{"formula": "LaSn2", "sg": "Fd-3m", "case": "on the lattice of LaIn2", "xc": "optB88-vdW", "near-Fermi-level density of states (DOS, window half-width ≈ 0.2 eV) [states/eV per atom]": 0.818}
{"formula": "L12 Pt3Ni", "sg": "Pm-3m", "case": "+6.75% shear strain between [110] and [001]", "xc": "r2SCAN", "near-Fermi-level density of states (DOS, window half-width ≈ 0.2 eV) [states/eV per atom]": 1.022, "Fermi velocity averaged over the Fermi surface [10⁵ m/s]": 3.527, "electron spin polarization in an energy window around EF [%]": -30.79, "max. atomic spin moment ms [μB]": 1.049, "σ_shear [GPa]": 6.702}
{"formula": "Os2B3", "sg": "No. 194", "xc": "PBEsol", "near-Fermi-level density of states (DOS, window half-width ≈ 0.2 eV) [states/eV per atom]": 0.158}
{"formula": "HfTaNbC3", "sg": "No. 156", "case": "+2.4% biaxial strain in the (11-20) plane", "xc": "vdW-DF", "near-Fermi-level density of states (DOS, window half-width ≈ 0.2 eV) [states/eV per atom]": 0.302}
{"formula": "TiAgZnSn", "sg": "No. 99", "xc": "GAM", "near-Fermi-level density of states (DOS, window half-width ≈ 0.2 eV) [states/eV per atom]": 0.613, "Fermi velocity averaged over the Fermi surface [10⁵ m/s]": 3.026}
{"formula": "ZrMoSe3Te", "sg": "No. 156", "case": "at 4 GPa", "xc": "LDA", "near-Fermi-level density of states (DOS, window half-width ≈ 0.2 eV) [states/eV per atom]": 0.504}
{"formula": "Si5C", "sg": "P3m1", "xc": "SCAN+rVV10", "near-Fermi-level density of states (DOS, window half-width ≈ 0.2 eV) [states/eV per atom]": 0.061}
{"formula": "HfTiMoAu", "sg": "No. 99", "xc": "PBEsol", "remark": "doubtful", "near-Fermi-level density of states (DOS, window half-width ≈ 0.2 eV) [states/eV per atom]": 0.759}
{"formula": "TiVNb6", "sg": "P4/mmm", "case": "on the lattice of TiVMo6", "xc": "HSE06", "near-Fermi-level density of states (DOS, window half-width ≈ 0.2 eV) [states/eV per atom]": 1.140}
{"formula": "AlB2-type zirconium diboride", "sg": "No. 191", "case": "+0.5% biaxial strain in the (10-10) plane", "xc": "LDA", "near-Fermi-level density of states (DOS, window half-width ≈ 0.2 eV) [states/eV per atom]": 0.101, "elastic strain energy [meV/atom]": 1.002, "mean biaxial stress (tension positive) [GPa]": 3.210}
{"formula": "SrAu2CuGe", "sg": "No. 44", "case": "on the lattice of SrAu2AgGe", "xc": "HSE06", "near-Fermi-level density of states (DOS, window half-width ≈ 0.2 eV) [states/eV per atom]": 0.337}
{"formula": "AuAsS2", "sg": "No. 8", "case": "on the lattice of AuPS2", "xc": "OFR2", "near-Fermi-level density of states (DOS, window half-width ≈ 0.2 eV) [states/eV per atom]": 0.079}